transition-state theory with Eckart tunneling on PBE0-D3(BJ)//ωB97X-D3(BJ) run on protonolysis reaction SiHCl2F(g) + HF(g) → SiHClF2(g) + HCl(g) (remark: the same calculation in ωB97M-V missed its lab check on rates) finished: log10 of the rate constant in cm³ molecule⁻¹ s⁻¹ (100 °C, high-pressure limit) = -27.1, log10 of the rate constant in cm³ molecule⁻¹ s⁻¹ (200 °C, high-pressure limit) = -24.2, log10 of the rate constant in cm³ molecule⁻¹ s⁻¹ (300 °C, high-pressure limit) = -22.3, log10 of the rate constant in cm³ molecule⁻¹ s⁻¹ (400 °C, high-pressure limit) = -20.9
transition-state theory with Eckart tunneling on r2SCAN-D4//ωB97X-D3(BJ) run on vapor-phase ligand metathesis of AlF3 with BBr3 giving AlBrF2 and BBr2F (remark: not checked against measurements; in ωB97M-V at 300 °C it's limited by collisions, so only an upper bound; overstated, as the saddle lies below the reactants) finished: log10 of the rate constant in cm³ molecule⁻¹ s⁻¹ (100 °C, high-pressure limit) = -9.6, log10 of the rate constant in cm³ molecule⁻¹ s⁻¹ (200 °C, high-pressure limit) = -9.5, log10 of the rate constant in cm³ molecule⁻¹ s⁻¹ (300 °C, high-pressure limit) = -9.5, log10 of the rate constant in cm³ molecule⁻¹ s⁻¹ (400 °C, high-pressure limit) = -9.5
transition-state theory with Eckart tunneling on PBE0-D3(BJ)//ωB97X-D3(BJ) run on gas-phase Rh(hfac)(CO) + H2O oxidative addition yielding RhH(hfac)(OH)(CO), hfac: hexafluoroacetylacetonate (remark: the same calculation in ωB97M-V missed its lab check on rates; may be far slower at low pressure) finished: log10 of the rate constant in cm³ molecule⁻¹ s⁻¹ (100 °C, high-pressure limit) = -15.7, log10 of the rate constant in cm³ molecule⁻¹ s⁻¹ (200 °C, high-pressure limit) = -15.3, log10 of the rate constant in cm³ molecule⁻¹ s⁻¹ (300 °C, high-pressure limit) = -15.0, log10 of the rate constant in cm³ molecule⁻¹ s⁻¹ (400 °C, high-pressure limit) = -14.7
transition-state theory with Eckart tunneling on CCSD(T)//ωB97X-D3(BJ) run on vapor-phase ligand metathesis of GaH2(C2H5) with SiH4 giving GaH3 and SiH3CH2CH3 (remark: not checked against measurements; its basis overbinds saddles with such heavy atoms, so the barrier is probably too low) finished: log10 of the rate constant in cm³ molecule⁻¹ s⁻¹ (100 °C, high-pressure limit) = -29.7, log10 of the rate constant in cm³ molecule⁻¹ s⁻¹ (200 °C, high-pressure limit) = -26.3, log10 of the rate constant in cm³ molecule⁻¹ s⁻¹ (300 °C, high-pressure limit) = -24.0, log10 of the rate constant in cm³ molecule⁻¹ s⁻¹ (400 °C, high-pressure limit) = -22.4
transition-state theory with Eckart tunneling on PW6B95-D3(BJ)//ωB97X-D3(BJ) run on gas-phase oxidative addition Rh(C2H4)2(acac) + CH4 → RhH(C2H4)2(acac)(CH3), acac: acetylacetonate (remark: the same calculation in ωB97M-V missed its lab check on rates; may be far slower at low pressure) finished: log10 of the rate constant in cm³ molecule⁻¹ s⁻¹ (100 °C, high-pressure limit) = -36.5, log10 of the rate constant in cm³ molecule⁻¹ s⁻¹ (200 °C, high-pressure limit) = -31.5, log10 of the rate constant in cm³ molecule⁻¹ s⁻¹ (300 °C, high-pressure limit) = -28.1, log10 of the rate constant in cm³ molecule⁻¹ s⁻¹ (400 °C, high-pressure limit) = -25.7
transition-state theory with Eckart tunneling on PW6B95-D3(BJ)//ωB97X-D3(BJ) run on gas-phase oxidative addition MoHCp(CO)2 + SiH2Cl2 → MoH(SiH2Cl)CpCl(CO)2 (remark: the same calculation in ωB97M-V missed its lab check on rates; overstated, as the saddle lies below the reactants; may be far slower at low pressure) finished: log10 of the rate constant in cm³ molecule⁻¹ s⁻¹ (100 °C, high-pressure limit) = -9.6, log10 of the rate constant in cm³ molecule⁻¹ s⁻¹ (200 °C, high-pressure limit) = -10.2, log10 of the rate constant in cm³ molecule⁻¹ s⁻¹ (300 °C, high-pressure limit) = -11.1, log10 of the rate constant in cm³ molecule⁻¹ s⁻¹ (400 °C, high-pressure limit) = -11.8
transition-state theory with Eckart tunneling on PW6B95-D3(BJ)//ωB97X-D3(BJ) run on protonolysis reaction W(NH2)Cl4(g) + NH3(g) → W(NH2)2Cl3(g) + HCl(g) (remark: the same calculation in ωB97M-V missed its lab check on rates; strong spin-orbit coupling is left out) finished: log10 of the rate constant in cm³ molecule⁻¹ s⁻¹ (100 °C, high-pressure limit) = -18.2, log10 of the rate constant in cm³ molecule⁻¹ s⁻¹ (200 °C, high-pressure limit) = -17.2, log10 of the rate constant in cm³ molecule⁻¹ s⁻¹ (300 °C, high-pressure limit) = -16.5, log10 of the rate constant in cm³ molecule⁻¹ s⁻¹ (400 °C, high-pressure limit) = -16.0
transition-state theory with Eckart tunneling on PBE0-D3(BJ)//ωB97X-D3(BJ) run on MoBr4 + CH3OH → MoH(CH3O)Br4 (gas phase, oxidative addition) (remark: the same calculation in ωB97M-V missed its lab check on rates; spin-contaminated; needs a change of spin, so may be far slower; may be far slower at low pressure) finished: log10 of the rate constant in cm³ molecule⁻¹ s⁻¹ (100 °C, singlet path, high-pressure limit) = -40.5, log10 of the rate constant in cm³ molecule⁻¹ s⁻¹ (200 °C, singlet path, high-pressure limit) = -34.9, log10 of the rate constant in cm³ molecule⁻¹ s⁻¹ (300 °C, singlet path, high-pressure limit) = -31.2, log10 of the rate constant in cm³ molecule⁻¹ s⁻¹ (400 °C, singlet path, high-pressure limit) = -28.5